Computed values

We ran DFT (PBE) on EuRe$_4$Si$_2$ [Cmmm, No. 65] and found that its shear modulus is 94 GPa and its Young's modulus is 236 GPa.